Simulation summary

When an isolated system of one neutral sodium atom and one neutral chlorine atom (lowest-energy state found, zero impact parameter, as a function of c.m. collision energy) is calculated with scalar-relativistic PBE0 (remark: not checked against measurements), the r_min(E = 1 eV) is 1.648 angstrom, the r_min(E = 3 eV) is 1.570 angstrom, the r_min(E = 10 eV) is 1.394 angstrom, the r_min(E = 30 eV) is 1.121 angstrom, the r_min(E = 100 eV) is 0.811 angstrom and the r_min(E = 300 eV) is 0.595 angstrom. We ran transition-state theory on rev-vdW-DF2//r²SCAN+rVV10 on the reaction Ru(dmbd)(CO)3 → Ru(dmbd)(CO)2* + CO (Ru(dmbd)(CO)3 = tricarbonyl(2,3-dimethylbutadiene)ruthenium) at a full inhibitor layer of acetylacetone (enol) (bound by Hacac + NH2* → C5H7O2* + NH3; 3.4 per nm²) on NH2/NH-terminated amorphous Si3N4 (4.3 NH2/nm², 4.3 NH/nm²) (cell footprint 1.16 nm², gas pressure set to 10 Pa) (remark: not checked against measurements; a structure isn't fully relaxed; from a constrained structure, not a true saddle; its edge-sharing tetrahedra may be unusually reactive; one patch of a glass that a learned potential made; the slab has a lower form; with estimated vibrations) and found that its log10(k/s⁻¹) from the adsorbed state at 250 °C is -60.6. When gaseous Ta(acac)(OEt)4 (from the crystal with space group P21/c, 4 formula units per primitive cell) is calculated with r²SCAN on an unrelaxed geometry taken from a crystal, the energy of the S = 1 state relative to the S = 0 state is 224 kJ/mol. We ran harmonic transition-state theory on rev-vdW-DF2 on the reaction Si2H6* → 2 SiH3* on Si-terminated NiSi2(111) precovered with 3.3 acac per nm² (1.54 nm² cell, acac: acetylacetonate) (remark: this method missed its lab check on clean surfaces' barriers) and found that its log10 of the forward rate coefficient in s⁻¹ at 200 °C is -3.1, its log10 of the forward rate coefficient in s⁻¹ at 300 °C is -0.8, its log10 of the forward rate coefficient in s⁻¹ at 400 °C is 0.8, its log10 of the site-normalized backward rate constant in s⁻¹ at unit coverages, 300 °C is -5.1 and its log10(reaction probability per collision from the gas) at 300 °C, site blocking by the layer ignored is -13.4. We ran HSE06 on r²SCAN geometries on an H atom (of a hydroxyl; nearest O at 0.992 and 1.64 Å; its O has Zn at 1.96 Å (which has 4 O), In at 2.20 Å (4 O), In at 2.23 Å (6 O)) at interstitial H (charge -1; as a hydroxyl; nearest metals Zn at 2.5 Å, Ga at 2.6 Å, In at 2.8 Å, In at 2.9 Å and In at 3.0 Å) in amorphous 2:3:1 indium-gallium-zinc oxide (remark: such values missed their lab check, which had only other elements; a learned potential made the glass; metals trap two of the electrons, and in HSE06 such forms are almost never as stable as charge +1; includes a lasting rearrangement of the glass) and found that its ²H quadrupole coupling constant C_Q is 0.210 MHz and its ηQ is 0.01. We ran RPBE//rev-vdW-DF2 on the reaction Co(iPr-dad)2* → Co(CH3CH(CH3)NCHCNCH(CH3)CH3)(iPr-dad)* + H* on Co/Si-terminated CoSi(100) (iPr-dad: 1,4-diisopropyl-1,4-diazabutadiene) and found that its transition-state energy referenced to the vapor-phase reactant is 1.06 eV. We ran r²SCAN+rVV10 on a regular Si-O bond near the interface of HfO2/SiO2 on Si0.75Ge0.25(001) strained to Si (0.5 Å into the amorphous SiO2 from interface 1, the upper (001) face of Si0.75Ge0.25 against SiO2, total charge 0, reaction: Si-O + HF → Si-F + H-O) (remark: one path at one site in one model; not checked against measurements) and found that its initial-state energy on the reaction path, measured from the bare neutral site and isolated HF is -0.37 eV, its TS energy referenced to the separated reactants, neutral site and gas-phase HF is 0.59 eV and its final-state energy, EFS, with the bare neutral site and HF in the gas phase as the energy zero is -0.20 eV. When Cl atom transfer from adsorbed SiCl3N(CH3)2 to the Si-terminated CoSi2(111) surface, leaving SiCl2N(CH3)2* is calculated with optB88-vdW//rev-vdW-DF2 (remark: not checked against measurements), the ΔEr (each adsorbed species calculated separately) is -0.91 eV. We ran HSE06 on Zn on Si's site in Si2N2O (Cmc21) (charge +1, spin 3/2, about C1 symmetry, nucleus: O with 2 Si at 1.61 to 1.64 Å, 2.64 Å from the atom with the most spin) (remark: not fully relaxed) and found that its isotropic ¹⁷O hyperfine constant A_iso is -4.33 MHz, its ¹⁷O dipolar hyperfine coupling T (A∥ = a_iso + 2T) is -1.59 MHz, its eQV_zz/h at the ¹⁷O nucleus is -5.12 MHz, its quadrupolar asymmetry parameter ηQ is 0.23, its Voronoi spin population of the atom is 0.025 electrons and its s-projected spin magnetization within the atom's PAW sphere is 0.002 electrons. We ran B2GP-PLYP-D3(BJ)//ωB97X-D3(BJ) on the W(CO)3⁺ + CO + 2e⁻ channel in electron ionization of gas-phase W(CO)4 (remark: not checked against measurements) and found that its 0 K thermochemical threshold energy is 10.20 eV. When SiH4 on a (2×2)-O overlayer at fcc hollows on Ir(111), θ_O = 1/4 ML (coverage 0.98 per nm², reacted: split into SiH2 (on Ir and O) and 2 × H (on Ir), 2 Si-H bonds opened) is calculated with r²SCAN+rVV10 (remark: not checked against measurements; other products may be lower), the E_ads for reactive adsorption from the gas phase (negative if exothermic) is -2.61 eV. When the complex formed by O-site N and O-site C in β-gallium(III) oxide (charge 0, spin 1/2, on the O site with 3 Ga at a mean 1.87 Å and the O site with 3 Ga at a mean 1.87 Å, about Cs symmetry, nucleus: Ga with 5 O at 1.94 to 2.10 Å and 1 N at 2.06 Å, 2.94 Å from the atom with the most spin) is calculated with DD-PBE0 on HSE06 geometries (remark: this charge is never the stable one; the isotropic part lacks core polarization), the isotropic hyperfine parameter a(⁶⁹Ga) is -21.4 MHz and the dipolar hyperfine coupling T(⁶⁹Ga) (A∥ = A_iso + 2T) is -0.53 MHz. We ran RPBE//rev-vdW-DF2 on CH3CHCH2* dissociation to CH3CCH2* + H* on Ni-terminated δ-Ni2Si(100) (cell axes ordered b < a < c) and found that its forward barrier Ea,fwd, referenced to the adsorbed reactant is 1.21 eV and its transition-state energy referenced to the vapor-phase reactant is 0.59 eV. We ran r²SCAN+rVV10 on perovskite-type SrTiO3 co-doped on the Ti sublattice with 1 Al and 1 Nb per 4 formula units (lowest-energy configuration found, relaxed to zero stress, space group P4/m) (remark: not checked against measurements) and found that its ECN of Nb is 6, its greatest distance of any Nb atom from its ideal site is 0.00 angstrom, its avg. bond distance for Al is 1.925 angstrom, its minimum Al bond distance d_min is 1.918 angstrom, its ECN of Al is 6 and its greatest distance of any Al atom from its ideal site is 0.00 angstrom. When wurtzite AlN with Li on 8.33% of the cation sites and Ti on 16.7% of the cation sites (stress-free, one quasi-random Al36Ti8Li4N48 cell) is calculated with r²SCAN+rVV10 (remark: this method missed its lab check), the square of the thickness-mode electromechanical coupling factor kt is 12.9 %. We ran r2SCAN on a Zn atom (bonded to 4 O; to 5 O without the defect; 3.76 Å from the defect) at an O vacancy (charge 0; the missing O was bonded to 2 In, 1 Ga and 1 Zn; nearest metals Ga at 1.5 Å, In at 1.9 Å, Zn at 2.0 Å, In at 2.6 Å and Ga at 3.0 Å) in amorphous In-Ga-Zn oxide (In:Ga:Zn = 3:1:2) (remark: not checked against measurements; a learned potential made the glass; with the core hole its sign may differ) and found that its initial-state zinc 1s core-electron binding energy minus its mean value in the film without defects is 0.04 eV and its Zn 1s BE shift (initial state only, same atom, defective minus pristine) is -0.08 eV. When an m-Hf0.5Zr0.5O2 (110) slab in vacuum (P21/c, 8 cation layers) (hafnium and zirconium occupying alternate planes, 4 H2O added to each face of the 38 Å² cell) is calculated with one-shot HSE06 on r²SCAN+rVV10 orbitals and geometries (remark: this method missed its lab check; some molecules are loosely bound and turn easily; sensitive to the arrangement of H; the k-mesh can miss a band edge), the IP (bulk VBM, higher-vacuum-level side) is 7.52 eV and the bulk-referenced IP of the surface with the lower vacuum energy is 7.40 eV. When low-density a-InGaZnO4 (5.53 g/cm³) with interstitial H is calculated with r2SCAN (remark: a learned potential made the glass; not checked against measurements; the RPA puts such levels lower in energy), the site-to-site spread (1σ) in the (+1/-1) defect level with only the hydride included in charge state -1 is 0.18 eV. We ran one-shot HSE06 on r²SCAN+rVV10 orbitals and geometries on a substrate-free HfO2 film with a thickness of 8 cation layers, cut parallel to the (110) plane of the polar Pca21 crystal (polarization along c, HF adsorbed on both sides, 1 per side per 36 Å² surface cell) (remark: not checked against measurements; sensitive to the arrangement of H; the k-mesh can miss a band edge) and found that its E_vac − E_CBM(bulk) averaged over both faces is 2.13 eV. When an isolated system of one neutral nitrogen atom and one neutral silicon atom (lowest-energy electronic state found) is calculated with scalar-relativistic r²SCAN, the HOMO eigenvalue at an interatomic distance of 0.4 Å is -3.55 eV, the HOMO eigenvalue at an interatomic distance of 0.45 Å is -3.32 eV, the HOMO eigenvalue at an interatomic distance of 0.5 Å is -3.14 eV, the HOMO eigenvalue at an interatomic distance of 0.6 Å is -2.89 eV, the HOMO eigenvalue at an interatomic distance of 0.7 Å is -2.70 eV and the HOMO eigenvalue at an interatomic distance of 0.8 Å is -2.36 eV. When Y-substituted wurtzite GaN (16.7% cation-site substitution) (ε = -2% (biaxial), (0001) film, Ga40Y8N48 SQS supercell, collective wurtzite-to-wurtzite inversion via the layered-hexagonal geometry) is calculated with PBEsol (remark: the same calculation in r2SCAN+rVV10 missed its lab check; real films switch at far lower fields), the intrinsic Ec from the steepest slope of the path (forward) is 43.2 MV/cm and the Ec (intrinsic, max. path slope, backward) is 41.6 MV/cm. When an In atom (bonded to 5 O; to 6 O without the defect; 2.57 Å from the defect) at an O vacancy (charge +2; the missing O was bonded to 4 In; nearest metals In at 2.4 Å, In at 2.5 Å, In at 2.6 Å, In at 3.1 Å and In at 3.2 Å) in In-Ga-O in the amorphous phase (In:Ga at. ratio 3:1) is calculated with HSE06 on r²SCAN geometries (remark: such values missed their lab check, which had only other elements; a learned potential made the glass; includes a lasting rearrangement of the glass), the ¹¹⁵In quadrupolar coupling constant C_Q is -209 MHz. When Al-site In in α-aluminum oxide (R-3c) (off-centre In configuration, q = -2, n_def = 1 × 10^20 cm^-3, phonon–electron scattering omitted, directional avg.) is calculated with HSE06 (partly with r²SCAN force constants) + T-matrix and Boltzmann transport (remark: the same calculation in r2SCAN missed its lab check on dopants that give free carriers; the defect's scattering is probably a little low; may not be converged in the phonon mesh), the lattice thermal conductivity at 300 K with a boundary scattering length of 20 nm is 9.59 W/(m K), the lattice thermal conductivity at 300 K with a boundary scattering length of 100 nm is 14.1 W/(m K) and the lattice thermal conductivity at 300 K with a boundary scattering length of 1000 nm is 19.8 W/(m K). When AlF2I adsorbate on Al3Ti(110), Al-terminated is calculated with rev-vdW-DF2, the shortest interfacial Al–Ti bond, adsorbate Al to surface Ti is 2.72 angstrom, the shortest bond between an Al atom of the adsorbate and an Al atom of the surface is 2.80 angstrom, the shortest interfacial F–Al bond, adsorbate F to surface Al is 1.91 angstrom, the Al–F bond distance in the adsorbate is 1.84 angstrom and the Al–I bond distance in the adsorbate is 2.56 angstrom.